Calculated properties

Task: estimate the r2SCAN+U+rVV10 result for Cu3CsO4 (space group P4/mmm).
Answer: shear modulus 26 GPa and Young's modulus 66 GPa

Task: estimate the DFT-r2SCAN result for Y8ON7 (space group Fm-3m).
Answer: shear modulus 126 GPa and Young's modulus 304 GPa

Q: What does DFT-r2SCAN give for Ti3CrN4 (space group Pm-3m)?
A: The shear modulus is 196 GPa and the Young's modulus is 478 GPa.

Q: What does r2SCAN+rVV10 give for CsLa3Te4 (space group R-3m)?
A: The shear modulus is 19 GPa and the Young's modulus is 49 GPa.

Task: estimate the DFT-r2SCAN result for TaWB2 (space group Pmmn).
Answer: shear modulus 218 GPa and Young's modulus 536 GPa

Q: What does DFT-r2SCAN give for GaLaTeO6 (space group P-31c)?
A: The shear modulus is 60 GPa and the Young's modulus is 158 GPa.

Task: estimate the r2SCAN+U result for Ca2NiV2O9 (space group P-1).
Answer: shear modulus 36 GPa and Young's modulus 94 GPa

Q: What does DFT-r2SCAN give for Al4Hg3Li6SiS14 (space group P3)?
A: The shear modulus is 20 GPa and the Young's modulus is 53 GPa.

Task: estimate the DFT-r2SCAN result for ScPtAl (space group P-62m).
Answer: shear modulus 26 GPa and Young's modulus 74 GPa

Q: What does DFT-r2SCAN give for MoTaSn16Zr6O48 (space group P-31m)?
A: The shear modulus is 102 GPa and the Young's modulus is 261 GPa.

Q: What does DFT-r2SCAN give for RhGa3O6 (space group R-3)?
A: The shear modulus is 98 GPa and the Young's modulus is 257 GPa.

Task: estimate the r2SCAN+rVV10 result for Sn3Se2S (space group Pnma).
Answer: shear modulus 20 GPa and Young's modulus 49 GPa